First-principles data

NiSi(010) (clean surface, Pnma indexing, b = shortest axis), surface Ni atom (bonded to H and 4 Si, and to Si of the adsorbate; 0.1 Å below the adsorbate-free surface's top heavy atom) beside reacted SiH2 (split into SiH (on Ni and Si) and H (on Ni)), 0.89 nm⁻² coverage | PBEsol ΔSCF on r²SCAN+rVV10 geometries (remark: its lab check passed, but had no case like this; the thin slab distorts; the surface is metastable, as it has a lower form; other products may be lower) | ΔBE(Ni 2p3/2) vs. the substrate peak: -0.67 eV
Hf0.5Zr0.5O2 on Si(001) with an interfacial SiO2 layer, Hf atom (bonded to 6 O at 1.97 to 2.38 Å; 3.5 Å into the amorphous Hf0.5Zr0.5O2 from the SiO2/Hf0.5Zr0.5O2 interface nearest the channel's lower face) in a stack | HSE06 (remark: one small model of the interface) | ground-state IAO charge of Hf: 1.61 e
reaction Ti(cyclo[CCHCHCHCH])(N(CH3)2)3* → Ti(N(CH3)2)3* + cyclo[CCHCHCHCH]* on Si-terminated C54-TiSi2(111) | harmonic transition-state theory on optB88-vdW//rev-vdW-DF2 (remark: the same calculation in rev-vdW-DF2 missed its lab check on barriers; the surface itself rearranges; DFT didn't follow the whole path) | base-10 logarithm of the forward reaction rate constant in s⁻¹ at 200 °C: 4.5 | base-10 logarithm of the forward reaction rate constant in s⁻¹ at 300 °C: 5.9 | base-10 logarithm of the forward reaction rate constant in s⁻¹ at 400 °C: 6.9 | 300 °C reverse rate constant per site at unit coverages, log10(k/s⁻¹): 5.0
gas-phase dissociative ionization e⁻ + YMe2(OH) → YMe2 + OH⁺ + 2 e⁻ | PBE0-D3(BJ)//ωB97X-D3(BJ) (remark: not checked against measurements) | minimum energy thermochemically required for the reaction at 0 K: 18.17 eV
the reaction CHCHCHCHCH* → CHCHCHCH* + CH* on N/Ti-terminated TiN(100) | RPBE//rev-vdW-DF2 (remark: not checked against measurements) | energy change of the surface reaction, each species adsorbed on its own: 1.10 eV
bare CoSi2(111), ending in a Si-Co-Si trilayer, F atom (bonded to Si of the surface) of reacted BF3 (split into BF2 (on Co) and F (on Si)), coverage 0.91 per nm² | PBEsol ΔSCF on r²SCAN+rVV10 geometries (remark: its lab check passed, but had no case like this; other products may be lower) | EB(F 1s) (EF = 0, calibrated to one experimental line): 684.59 eV
amorphous In-Ga-Zn oxide (In:Ga:Zn = 2:1:1), In atom (bonded to 6 O; 2.87 Å from the defect) at an O vacancy (charge +2; the missing O was bonded to 4 In; nearest metals In at 2.1 Å, In at 2.2 Å, In at 2.6 Å, In at 2.9 Å and In at 3.5 Å) | r²SCAN (remark: such values missed their lab check, which had only other elements; a learned potential made the glass; the sign means little, as η is near 1) | C_Q(¹¹⁵In): -319 MHz | η (EFG): 0.97
peroxide defect (q = +2) formed by hole self-trapping in amorphous Ga-Zn oxide with Ga:Zn = 2:1, located within a few Å of an O atom contributing to the VBM, whose bonds were originally 1.82 Å to Ga and 1.90 and 1.94 Å to Zn | HSE06 (relaxed in HSE06) (remark: a learned potential made the glass; not checked against measurements, and a related check on crystals missed; one site in one model; a lower form of another sort isn't counted) | effective correlation energy U_eff: -1.22 eV
Sc + Pd system (two neutral atoms in free space), lowest electronic state obtained, classical binary collision, repulsive part of the potential only, scandium on palladium at rest, incident energy in the lab frame | scalar-relativistic r²SCAN (remark: not checked against measurements) | Sn at 142 eV: 225 eV Å² | Sn at 427 eV: 430 eV Å² | Sn at 1422 eV: 804 eV Å² | Sn at 4267 eV: 1230 eV Å²
bixbyite In2O3 in Ia-3, K on In's site, S6-symmetric In site, charge -2, no free-carrier scattering, 1e20 defects/cm³ | HSE06 (partly with r²SCAN force constants) + T-matrix and Boltzmann transport (remark: the same calculation in r2SCAN missed its lab check on dopants that give free carriers; the defect's scattering is probably a little low) | κL reduction at room temperature: 11 % | Δ(1/κ) at room temperature: 9.3 m K/kW
a free-standing (001) film of 6 cation layers cut from polar orthorhombic (Pca21) ZrO2, polar axis c, at -1.5% biaxial strain, bare, faces named by its polarization as cut | LDA on r²SCAN+rVV10 geometries (remark: not checked against measurements; the film left that phase as it relaxed, and what it became depends on the search) | slab excess energy over the equally strained bulk, divided by the combined area of both faces: 1.835 J m-2 | total energy minus that of the strain-free bulk P21/c structure: 528.4 meV per cation | ΔE_vac (P+ surface minus P− surface): 0.00 eV
the Σ3 (22-1)/(001)[1-10] asymmetric tilt grain boundary in rock-salt MgO | PBEsol (remark: from thin grains and few k-points, so it can be tenths of an eV off; the two grains' band edges are offset, which narrows the gap) | calculated bandgap: 3.01 eV